Simulation summary

strontium in nickel at 700 K; r2SCAN; free energy of segregation to grain boundaries -2.278 eV; segregation energy at the deepest site -2.458 eV; volume added per dissolved atom 16.338 Å³
Ni(111)/TiSi2(001) (C54 type); r²SCAN+rVV10; spacing 1.92 Å
tetragonal La2O2Te(101)/cubic AlAs(110) heterojunction; r²SCAN+rVV10 with HSE06 band edges; valence offset (film less substrate) 1.60 eV; conduction offset (film less substrate) 2.24 eV
MoP contact on Si(100); r2SCAN; interface energy 1.51 J/m²
rhombohedral InSe(0001)/trigonal MgBr2(0001) heterojunction; r²SCAN+rVV10 with HSE06 band edges; valence offset (film less substrate) 2.36 eV; conduction offset (film less substrate) -1.98 eV
R-3m KErTe2(10-11) on P-3m1 BaMg2P2(10-11); r²SCAN+rVV10; work of separation 0.43 J/m²; shortest distance across 2.88 Å; interface dipole -0.64 eV
Ti0.7Y0.3O1.85/4H-SiC; dielectric-dependent PBE0 (remark: a learned potential made the glass); computed insulator gap 4.906 eV
YAg contact on O-terminated diamond(100); r2SCAN; interface energy -7.35 J/m²
cubic PtSn2(111) on cubic HfN(100); r²SCAN+rVV10; work of separation 1.53 J/m²; shortest distance across 2.97 Å; contact potential 2.15 eV
Mo3S4 contact on AlGaAs2(001); r2SCAN; interface energy 0.63 J/m²
orthorhombic PtGe2(010) on 3R-CuCrO2(1-102); r²SCAN+rVV10; shortest distance across 1.91 Å; interface dipole 0.58 eV
cubic ZnTe(100)/tetragonal CdSnP2(100) heterojunction, coincidence cell 3; r²SCAN+rVV10 (remark: not checked against measurements); valence offset (film less substrate) 0.53 eV; conduction offset (film less substrate) 1.28 eV